Calculated properties

amorphous InGaZnO4 of low density (5.24 g/cm³), Ga atom (bonded to 4 O at 1.82 to 1.91 Å), defect-free, quenched sample 1 by HSE06 on r2SCAN geometries (remark: such values missed their lab check; a learned potential made the glass) -> ⁷¹Ga QCC (C_Q) 21.2 MHz